crystal	space group	method	net moment [μB per atom]
Ru2NbSc	Fm-3m, no. 225	DFT-r2SCAN	0.0
SrBr2O4	Fddd	DFT-r2SCAN	0.0
PdLi	Cmmm, no. 65	DFT-r2SCAN	0.0
Hg2PO3F (mercury(I) monofluorophosphate)	Cm, no. 8	vdW-DF3-opt2	0.0